Calculated properties

Calculations on a neutral Ru-on-Na antisite in Na2RuF6 (space group P-31m) (27-atom cell, from the pure elements) with PBEsol yield an energy of formation of 5.8 eV.

With PBEsol, we obtain for a neutral Mo-on-Rh antisite in Mo2IrRh (space group Pmm2) (32-atom cell, from the pure elements) an energy of formation of 1.5 eV.

Calculations on the Al6FeGe2(10-10) surface (space group P-62m, #189) (d_slab = 5.8 Å) with WC (remark: doubtful: it includes the strain energy of another functional's geometry) yield a γ_surf of 0.9 J/m^2.

With SCAN+rVV10, we obtain for a neutral Rh-on-Sc antisite defect in LaRhScSi2 (space group I-4m2, #119) (25-atom simulation cell) a DOS within ~0.4 eV of EF of 0.397 states/eV per atom.